Calculated properties

formula; symmetry; case; functional; mean distance to the nearest neighbour [Å]; mean distance from the Ti site to its 16 nearest neighbours [Å]
hexagonal TiCr₂; P6₃/mmc; on the lattice of HfCr2; r²SCAN; 2.608; 2.956